DFT results

When a neutral N interstitial in Pt2Cu3 in Pm (30-atom cell) is calculated with r2SCAN, the maximum atomic displacement in the host lattice is 0.157 angstrom. We ran r2SCAN on a neutral aluminum vacancy in Ti3Nb2Al2C3 in R-3m, no. 166 (supercell size: 40 atoms, reference: pure elements) and found that its formation enthalpy is 3.35 eV. When Rb3FeO3 in C2/m, no. 12 is calculated with PBEsol, the highest spin magnetic moment among all atomic sites is 3.372 Bohr magnetons. We ran SOGGA on a molybdenum atom occupying a niobium lattice site in NbPdCu4 in F-43m, no. 216 (sublattice concentration 1/4) (remark: doubtful: it includes the strain energy of another functional's geometry) and found that its substitution energy E_sub is 1.42 eV. When a neutral magnesium vacancy (next to 8 Ca and 6 Mg) in Ca3Mg2Al in P2/m, no. 10 (supercell size: 48 atoms, reference: pure elements) is calculated with r2SCAN+D3(BJ)-ATM (remark: doubtful: it includes the strain energy of another functional's geometry), the formation enthalpy is 0.92 eV. When Cr2GaC in R-3m, no. 166 is calculated with PBEsol, the S-wave velocity of the polycrystalline material is 3.285 km s⁻¹ and the Debye temperature from elastic constants is 493.1 K. We ran LDA on the (001) surface plane of YNbSi in P4/nmm, no. 129 (15.4 Å thick) and found that its D(E) averaged from about 0.2 eV below to about 0.2 eV above EF is 0.855 states/eV per atom. When P substituting for S (site 2 of 2) in Zn3S2Se in P-4m2 (1 in 16) is calculated with r2SCAN, the substitution energy E_sub is 2.62 eV. When Co2Pt2Ni4Si3Ge in I4mm, no. 107 is calculated with PBEsol, the mean atomic volume is 12.0 A^3/atom. We ran r2SCAN+SOC on the (010) surface plane of ZrGe in Cmcm, no. 63 (5.0 Å thick) and found that its workfunction is 3.46 eV. When a neutral native manganese interstitial in MnCr2S4 in P-1, no. 2 (periodic cell with 28 atoms) is calculated with HISS, the computed widest gap in the density of states around EF is 0.607 eV, the computed occupied-unoccupied gap is 0.343 eV, the cell spin magnetic moment is 3 Bohr magnetons and the highest spin magnetic moment among all atomic sites is 4.376 Bohr magnetons. We ran r2SCAN+rVV10 on the (100) surface plane of CaNiRuGe2 in I-4m2, no. 119 (8.0 Å thick) and found that its D(E) averaged from about 0.2 eV below to about 0.2 eV above EF is 0.464 states/eV per atom. When a neutral Sr vacancy in SrIrIn6 in Pmma (32-atom cell, from the pure elements) is calculated with HSE06 (remark: doubtful: it includes the strain energy of another functional's geometry), the formation enthalpy is 2.10 eV. When Nb3C2 in P4/mbm, no. 127 is calculated with HSE06, the compression modulus is 287 GPa. When URhSn in P-62m is calculated with r2SCAN, the ΔHf is -0.65 eV per atom. When Sr4Ag2Cu2BiAs3 in Imm2, no. 44 is calculated with PBEsol, the ΔHf is -0.69 eV per atom. We ran SOGGA on S substituting for N in Ti3FeN in Cmcm (1 in 6) (remark: doubtful: it includes the strain energy of another functional's geometry) and found that its substitution energy E_sub is 1.87 eV. We ran r2SCAN on KRb3Cu2Au2Cl4Br8 in P-4m2 (remark: doubtful: the cell and its end members may not have kept one structure) and found that its enthalpy of mixing ΔH_mix from the I4/mmm end members Rb2CuAuCl2Br4 and K2CuAuCl2Br4 is 0.051 meV/atom. When a silicon atom occupying a rhodium lattice site in L12 NbRh3 (x_Si = 4.17%) is calculated with PBEsol, the D(E) averaged from about 0.4 eV below to about 0.4 eV above EF is 0.565 states/eV per atom. We ran r2SCAN on a neutral copper vacancy (site 3 of 4) in HfZrCu6 in Pmm2, no. 25 (periodic cell with 32 atoms) and found that its D(E) averaged from about 0.4 eV below to about 0.4 eV above EF is 0.496 states/eV per atom. We ran r2SCAN+D3(BJ)-ATM on the (10-10) surface plane of Ti2Al in P-62m, no. 189 (8.7 Å thick) and found that its workfunction is 3.38 eV. We ran HSE06 on the (110) surface plane of Y3Cu2Al in P4/mmm, no. 123 (7.3 Å thick) and found that its workfunction is 3.40 eV. When MnRh2Pd6 in C2/m, no. 12 is calculated with MACE-MPA-0 (machine-learned potential) (remark: not the ground state), the ΔHf is -0.05 eV per atom. When a neutral tantalum-on-cobalt antisite defect in TaCo2Cu in P4/mmm, no. 123 (supercell size: 32 atoms, reference: pure elements) is calculated with PET-OMat-S (machine-learned potential), the formation enthalpy is 1.77 eV.